Calculated properties

## diamond-cubic Ge (Fd-3m, No. 227), Si_Ge, at the measured lattice, charge 0, Td symmetry
GGA-PBEsol results
average Si–Ge bond length (4 bonds of the defect Si, 64-site supercell, single k-point): 2.410 angstrom